DFT results

Crystal	Space group	Functional	Remark	Highest Γ-point phonon frequency [1/cm]
WCrSiN	Pmm2	SevenNet-0 (machine-learned potential)	doubtful: it relaxed to a cell whose proportions differ from the given one's by over 8%; without LO-TO splitting	677
trigonal B3AlP3As	P3m1, #156	PET-MAD-S 1.6 (machine-learned potential)	without LO-TO splitting	749